Calculated properties

Q: What does r2SCAN meta-GGA give for Zr_Al point defect close to the interface of amorphous ZrO2 on amorphous Al2O3 (5.0 Å into the amorphous Al2O3 from interface 1, at a site bonded to 5 O) (remark: one site in one model; shallow levels aren't counted)?
A: The thermodynamically stable charge state for all Fermi levels in the gap of amorphous ZrO2 is 1 e.

Task: estimate the DD-PBE0 on HSE06 geometries result for the Sn–S complex (Sn_Si–S_O) in α-quartz SiO2 (charge +3, spin 1/2, about C1 symmetry, nucleus: Si with 4 O at 1.57 to 1.75 Å, 2.95 Å from the atom with the most spin).
Answer: spin density integrated over the atom's Voronoi cell 0.001 electrons

Task: estimate the rev-vdW-DF2 result for an ordered monolayer of the alkyne C8H6 (R-C≡CH → RCC* + ½ H2, R = phenyl) on bare Ir(111) (3.93 molecules per nm², 2 per cell) (remark: not checked against measurements; a thicker slab probably binds a little more strongly).
Answer: average reaction energy per adsorbate (uncoated surface and gas as reference, negative = favourable) -2.06 eV and reaction energy per unit area relative to the uncoated surface and gas-phase molecules (negative = favorable) -8.1 eV/nm²

Q: What does HSE06 on r2SCAN geometries give for an O atom (bonded to 1 In and 3 Zn; 1.97 Å from the defect) at interstitial H (charge +1; as a hydroxyl; nearest metals Zn at 2.4 Å, In at 2.5 Å, In at 2.6 Å, In at 2.7 Å and Zn at 2.8 Å) in In-Zn-O in the amorphous phase (In:Zn at. ratio 2:1) (remark: such values missed their lab check; a learned potential made the glass)?
A: The NQCC C_Q for ¹⁷O is -2.29 MHz.

Task: estimate the r2SCAN on HSE06 geometries result for C on B's site next to S on N's site in BN (F-43m) (charge +1, spin 1/2, about C3v symmetry).
Answer: total net spin on boron atoms 0.20 electrons, total net spin on carbon atoms 0.49 electrons, total net spin on nitrogen atoms 0.12 electrons and total net spin on sulfur atoms 0.19 electrons

Task: estimate the HSE06 (partly with r2SCAN force constants) + T-matrix and Boltzmann transport result for Cl replacing O (Cl_O) in corundum-type Ga2O3 (charge +1, no free-carrier scattering, 1e20 defects/cm³, averaged over directions) (remark: the same calculation in r2SCAN missed its lab check on dopants that give free carriers; the defect's scattering is probably a little low).
Answer: kL (T = 200 K) 21.2 W/m·K, kL (T = 400 K) 9.86 W/m·K and kL (T = 600 K) 6.62 W/m·K

Task: estimate the LAK ΔSCF on r2SCAN geometries result for an In atom (neighbours O at 2.07, 2.14, 2.17 and 2.23 Å; H at 1.97 Å; nearest metal Zn at 3.22 Å; 1.97 Å from the defect) at an O vacancy holding one H (charge +1; as H on metal; the missing O was bonded to 2 In and 1 Ga; nearest metals In at 2.1 Å, In at 2.3 Å, Ga at 2.7 Å, Zn at 3.0 Å and Ga at 3.2 Å) in amorphous indium gallium zinc oxide with an atomic ratio of In:Ga:Zn = 2:1:3 (remark: not checked against measurements; a learned potential made the glass; includes a lasting rearrangement of the glass; without the cell's charged background, about 0.2 eV higher per unit of positive charge).
Answer: In 3d core-level binding energy shift relative to the In average in the defect-free film 0.55 eV

Task: estimate the r2SCAN+rVV10 result for the removal of one surface atom as NH3(g) on AlN(0001), with NH2 on three in four of the top Al atoms and NH3 on the rest, after adsorbing 2.0 HF per nm² (1.00 nm² cell) (remark: not checked against measurements; an upper bound; the polar slab has an unscreened field).
Answer: removal energy at the easiest site found, with any ligands taken from the surface 0.38 eV

Task: estimate the r2SCAN+rVV10 result for antipolar orthorhombic (Pbca) HfO2 doped with 6.25 cat.% Y, charge-compensated by oxygen vacancies on 1.56% of the O sites (clamped to the polar phase's (001) plane at -1% biaxial strain, in its own lowest orientation, one quasi-random Hf30Y2O63 cell) (remark: not checked against measurements).
Answer: ΔE vs. polar Pca21 film -18.5 meV per formula unit

Q: What does LAK on r2SCAN geometries give for an O atom (bonded to 3 In; 2.08 Å from the defect) at an O vacancy holding two H (charge +2; as one H on metal and a hydroxyl; the missing O was bonded to 1 In and 2 Ga; nearest metals Ga at 1.9 Å, Ga at 2.2 Å, In at 2.8 Å, In at 3.4 Å and In at 3.5 Å) in amorphous indium gallium zinc oxide with an atomic ratio of In:Ga:Zn = 3:1:1 (remark: such values missed their lab check; a learned potential made the glass)?
A: The NQCC C_Q for ¹⁷O is 3.02 MHz.

Q: What does DFT (PBEsol) give for monoclinic ZrO2 (P21/c, No. 14) (baddeleyite structure, axes a < b < c, β = 99°, in shear on (011) along [100], other stresses relaxed) (remark: not checked against measurements; the functionals may not fail in the same way; the crystal gives way abruptly)?
A: The shear strain (engineering) at peak stress is 15.8 %.

Task: estimate the HSE06 hybrid DFT result for Ca/W co-substituted Pca2₁ HfO2 (Ca on 6.25% of cation sites, W on 6.25% of cation sites) (stress-free, one quasi-random Hf28Ca2W2O64 cell) (remark: not checked against measurements).
Answer: tr(ε∞)/3 4.47

Task: estimate the r2SCAN meta-GGA result for interstitial Cu near the interface of amorphous Al2O3 on amorphous InGaZn4O7 (1.8 Å into the amorphous Al2O3 from interface 1, bonded to 4 O at charge +3, bonded to 4 O at charge +1) (remark: one site in one model; not converged with the cell's size; the same calculation in HSE06 missed its lab check).
Answer: disproportionation energy U_eff for 2 D^q → D^(q+1) + D^(q−1), q = +2 1.63 eV

Task: estimate the r2SCAN meta-GGA result for an O atom (bonded to 2 In and 2 Zn; 3.25 Å from the defect) at an O vacancy (charge +2; the missing O was bonded to 3 In and 1 Zn; nearest metals In at 2.2 Å, Zn at 2.2 Å, In at 2.5 Å, In at 2.5 Å and Zn at 3.2 Å) in amorphous In-Zn oxide (In:Zn = 1:2) (remark: such values missed their lab check; a learned potential made the glass; includes a lasting rearrangement of the glass).
Answer: NQCC C_Q for ¹⁷O -3.15 MHz and asymmetry parameter η of the electric field gradient tensor 0.60

Task: estimate the B3LYP-D4/C-PCM with no outer waters result for aqueous [Zr(C3H7NO2)(OH)4(H2O)] (distorted octahedral, singlet, ligand bound by 1 carboxyl O, protonated at amine N; ligand, in any protonation state: β-alaninate).
Answer: highest harmonic vibrational frequency 3848 cm^-1

Q: What does HSE06 on r2SCAN+rVV10 geometries give for polar orthorhombic (Pca21) HfO2 with La on 6.25% of the cation sites and Nb on 6.25% of the cation sites ((001) film at 0% biaxial strain, one quasi-random Hf28La2Nb2O64 cell, uniform polarization reversal with the polar and spacer layers swapping roles)?
A: The calculated electronic band gap (at the transition state) is 4.81 eV.